Computed values

Task: estimate the r²SCAN result for lanthanum hafnate pyrochlore.
Answer: strongest IR peak position 289 cm-1, IR intensity of the most intense mode 7143 km/mol, total infrared absorption intensity 11813 km/mol and ωLO,max 646 cm-1

Q: What does r²SCAN give for normal spinel Mg2TiO4 (Fd-3m)?
A: The strongest IR peak position is 389 cm-1, the IR intensity of the most intense mode is 2907 km/mol, the total infrared absorption intensity is 5716 km/mol and the ωLO,max is 833 cm-1.